DFT results

Compound	Case	Method	Remark	Result
a-HfO₂ functionalized with OH at 6.7 groups/nm²	surface Hf atom (bonded to 6 O, and to F of the adsorbate; 3.1 Å below the adsorbate-free surface's top heavy atom) beside reacted CF2 (turned into CHF2 (with H from the slab, on Hf and O)), areal coverage of 0.84 per square nanometer	HSE06 ΔSCF on r²SCAN+rVV10 geometries	its lab check passed, but had no case like this; one small patch, and a learned potential made the glass; other products may be lower; less sure for a transition metal in a compound	Hf 4f7/2 binding energy shift relative to the substrate peak 0.67 eV
NH₂/NH-terminated β-Si₃N₄(0001) with 6.0 NH₂ nm⁻² and 6.0 NH nm⁻²	Hf atom (in a molecule with no bond to the surface; bonded to O and 11 C) of intact adsorbed Hf(MeCp)2Me(OMe), areal coverage of 0.67 per square nanometer	r²SCAN ΔSCF on r²SCAN+rVV10 geometries	not checked against measurements; less sure for a transition metal in a compound	core-level Hf 4f7/2 binding-energy shift (relative to Hf bonded to O and 11 C in gaseous Hf(MeCp)2Me(OMe)) -0.96 eV; initial-state part of the Hf 4f7/2 shift (relative to Hf bonded to O and 11 C in gaseous Hf(MeCp)2Me(OMe)) -0.26 eV; final-state (screening) part of the Hf 4f7/2 shift (relative to Hf bonded to O and 11 C in gaseous Hf(MeCp)2Me(OMe)) -0.70 eV